Task: estimate the r2SCAN result for NiAs-type PtBi (P63/mmc).
Answer: phonon-limited resistivity at 300 K along the best direction 10.42 μΩ cm, ratio of the highest to the lowest resistivity by direction 1.48, phonon-limited resistivity at 77 K by Ziman's formula in r2SCAN 2.60 μΩ cm, rise of the phonon-limited resistivity with temperature at 300 K in r2SCAN 0.34 % per K, Drude lifetime of the electrons at 300 K in r2SCAN 8.1 fs and plasma energy in r2SCAN 7.21 eV

Task: estimate the PBEsol result for Ni<sub>2</sub>BeSi<sub>2</sub> (P-3m1, no. 164).
Answer: phonon-limited resistivity at 300 K along the best direction 6.20 μΩ cm, ratio of the highest to the lowest resistivity by direction 1.19 and resistivity at 300 K of a square wire 8 nm wide 21.1 μΩ cm

Task: estimate the PBEsol result for TiSiS (P4/nmm, no. 129).
Answer: phonon-limited resistivity at 300 K along the best direction 19.02 μΩ cm, ratio of the highest to the lowest resistivity by direction 5.43, phonon-limited resistivity at 77 K by Ziman's formula 1.60 μΩ cm, rise of the phonon-limited resistivity with temperature at 300 K 0.43 % per K, Drude lifetime of the electrons at 300 K 29.7 fs and plasma energy in PBEsol 2.51 eV

Task: estimate the PBEsol result for LaCoSi<sub>3</sub> (I4mm, no. 107).
Answer: phonon-limited resistivity at 300 K along the best direction 24.54 μΩ cm, ratio of the highest to the lowest resistivity by direction 1.35, phonon-limited resistivity at 77 K by Ziman's formula 2.65 μΩ cm, rise of the phonon-limited resistivity with temperature at 300 K 0.40 % per K, Drude lifetime of the electrons at 300 K 12.8 fs and plasma energy in PBEsol 3.76 eV

Task: estimate the PBEsol result for MgRuGe (P4/nmm, no. 129).
Answer: phonon-limited resistivity at 300 K along the best direction 16.38 μΩ cm, ratio of the highest to the lowest resistivity by direction 6.26, phonon-limited resistivity at 77 K by Ziman's formula 3.46 μΩ cm, rise of the phonon-limited resistivity with temperature at 300 K 0.36 % per K, Drude lifetime of the electrons at 300 K 24.1 fs and plasma energy in PBEsol 2.98 eV

Q: What does r2SCAN give for ZrGaAl<sub>2</sub> (I4/mmm, no. 139)?
A: The phonon-limited resistivity at 300 K along the best direction is 9.04 μΩ cm, the ratio of the highest to the lowest resistivity by direction is 2.48, the phonon-limited resistivity at 77 K by Ziman's formula in r2SCAN is 1.28 μΩ cm, the rise of the phonon-limited resistivity with temperature at 300 K in r2SCAN is 0.387 % per K, the Drude lifetime of the electrons at 300 K in r2SCAN is 21.2 fs and the plasma energy in r2SCAN is 4.53 eV.

Task: estimate the PBEsol result for YbBiSb (Cmcm).
Answer: phonon-limited resistivity at 300 K along the best direction 15.55 μΩ cm, ratio of the highest to the lowest resistivity by direction 3.67, phonon-limited resistivity at 77 K by Ziman's formula 4.89 μΩ cm, rise of the phonon-limited resistivity with temperature at 300 K 0.34 % per K, Drude lifetime of the electrons at 300 K 11.1 fs and plasma energy in PBEsol 4.46 eV

Q: What does r2SCAN give for LaRu2As2 (I4/mmm)?
A: The phonon-limited resistivity at 300 K along the best direction is 43.53 μΩ cm, the ratio of the highest to the lowest resistivity by direction is 3.81, the phonon-limited resistivity at 77 K by Ziman's formula in r2SCAN is 19.88 μΩ cm, the rise of the phonon-limited resistivity with temperature at 300 K in r2SCAN is 0.34 % per K, the Drude lifetime of the electrons at 300 K in r2SCAN is 3.2 fs and the plasma energy in r2SCAN is 4.20 eV.

Q: What does PBEsol give for ScIrBi (F-43m, no. 216)?
A: The phonon-limited resistivity at 300 K along the best direction is 28.95 μΩ cm, the ratio of the highest to the lowest resistivity by direction is 1.00, the phonon-limited resistivity at 77 K by Ziman's formula is 5.22 μΩ cm, the rise of the phonon-limited resistivity with temperature at 300 K is 0.35 % per K, the Drude lifetime of the electrons at 300 K is 9.2 fs and the plasma energy in PBEsol is 4.28 eV.

Task: estimate the PBEsol result for LiNi2Si (Fm-3m).
Answer: phonon-limited resistivity at 300 K along the best direction 6.03 μΩ cm, ratio of the highest to the lowest resistivity by direction 1.00, phonon-limited resistivity at 77 K by Ziman's formula 0.78 μΩ cm, rise of the phonon-limited resistivity with temperature at 300 K 0.38 % per K, Drude lifetime of the electrons at 300 K 16.7 fs and plasma energy in PBEsol 6.96 eV

Q: What does r2SCAN give for HfAs (P63/mmc)?
A: The phonon-limited resistivity at 300 K along the best direction is 20.15 μΩ cm, the ratio of the highest to the lowest resistivity by direction is 2.18, the phonon-limited resistivity at 77 K by Ziman's formula in r2SCAN is 5.88 μΩ cm, the rise of the phonon-limited resistivity with temperature at 300 K in r2SCAN is 0.35 % per K, the Drude lifetime of the electrons at 300 K in r2SCAN is 9.5 fs and the plasma energy in r2SCAN is 4.05 eV.

Q: What does PBEsol give for CoNiBe2 (Fm-3m)?
A: The phonon-limited resistivity at 300 K along the best direction is 3.72 μΩ cm, the ratio of the highest to the lowest resistivity by direction is 1.00 and the resistivity at 300 K of a square wire 8 nm wide is 14.2 μΩ cm.